Calculated properties

According to DFT (r2SCAN), Ca1 H3 K1 (Pnma, no. 62) has an atomic volume of 18 Å³/atom.

At the DFT (r2SCAN) level, ScZr3TiSi3 (P-31m) shows a ΔH_f of -0.9 eV per atom.

At the DFT (r2SCAN) level, Hf17Pd17Sn16H4 (I-4) shows a ΔH_f of -0.7 eV per atom.

According to hybrid DFT (HSE06), C2 In1 O6 Rb1 (R3̄, no. 148) has an atomic volume of 14 Å³/atom.